DFT results

We ran r2SCAN on hexagonal Lu₂NaSe₃ (No. 194) and found that its E_f is -1.86 eV per atom.